Calculated properties

Nb0.25Cr0.75B2 (P6/mmm), random alloy
functional: r2SCAN
average magnitude of the local Cr spin moment (atomic spheres): 2.06 μB

MnP4 (Cc), (010) surface, ending in 2 P over P
functional: r2SCAN
surface formation energy: 1.56 J m-2

ZnRhZr (#63), (001)-oriented surface, terminated by Zn over ZrRh and, on the other side, terminated by ZrRh over Zn
functional: r2SCAN
averaged surface energy E_surf: 1.78 J m-2
mean tensile surface stress averaged over in-plane directions: 1.5 N/m

Ga4HgAs4Se (#160), Tm-on-Hg substitution
functional: r2SCAN+rVV10 with HSE06 band edges
remark: 4f levels left out
(+/0) donor level above the valence band: 0.98 eV
(+/0) donor level below the conduction band: 0.00 eV

yttrium oxytungstate (#19), (011)-oriented surface, terminated by a half-occupied layer of O over a half-occupied layer of O and WO, from the bulk band edges
functional: r2SCAN
ionisation energy: 7.74 eV

C12H12Dy2N2O16 (#2), (100)-oriented surface, terminated by H (out of CH2O) over CH, H (out of HN), H, H, a half-occupied layer of O, H, N (out of HN), C (out of CH) and C, from the bulk band edges
functional: r2SCAN+rVV10
remark: 4f levels left out
ionisation energy: 5.72 eV

Sn2Cd2SbP3 (#5), Li-on-Cd substitution, at the allowed chemical potentials that minimize its formation energy
functional: r2SCAN+rVV10 with HSE06 band edges
formation energy in the 0 charge state with the Fermi level at the valence band maximum: 1.18 eV
formation energy in the -1 charge state with the Fermi level at the valence band maximum: 1.21 eV

Al4CoMn3 (#123), (100)-oriented surface, terminated by Mn3Co over 4 Al and, on the other side, terminated by 4 Al over Mn3Co
functional: r2SCAN
averaged surface energy E_surf: 2.06 J m-2
mean tensile surface stress averaged over in-plane directions: 1.4 N/m

dysprosium sesquioxide (#164), (0001)-oriented surface, terminated by O over Dy, from the bulk band edges
functional: HSE06
remark: 4f levels left out
electron affinity (EA): 1.40 eV

alpha-Al2O3 (R-3c), interstitial H next to interstitial O
functional: HSE06
(2+/+) double donor level above the valence band: 0.69 eV
(2+/+) double donor level below the conduction band: 7.41 eV
(+/-) transition level above the valence band: 3.53 eV
(+/-) transition level below the conduction band: 4.57 eV

Ba5Sb4 (#64), (001)-oriented surface, terminated by 2 Ba over Sb, from the bulk band edges
functional: r2SCAN+rVV10
electron affinity (EA): 1.87 eV

monoclinic sodium metathioantimonite, F-on-S substitution, at the allowed chemical potentials that minimize its formation energy
functional: r2SCAN with HSE06 band edges
remark: further charges may be stable
formation energy in the +1 charge state with the Fermi level at the valence band maximum: 0.20 eV
formation energy in the -1 charge state with the Fermi level at the valence band maximum: 1.99 eV

Ba4Sn3O10 (Cmce), (010) surface, ending in O over Ba and Sn
functional: r2SCAN
surface formation energy: 0.70 J m-2

AgZnPS4 (Pna21), Sr on Ag's site
functional: r2SCAN with HSE06 band edges
(+/-) transition level above the valence band: 2.44 eV
(+/-) transition level below the conduction band: 0.96 eV

Zn2MgN2 (#164), Zn vacancy
functional: HSE06
(4+/2-) transition level above the valence band: 0.29 eV
(4+/2-) transition level below the conduction band: 1.16 eV

Zr2InC MAX phase (P63/mmc), In and Zr on each other's sites, charge: 0
functional: r2SCAN
site-exchange energy for two neighboring atoms: 4.85 eV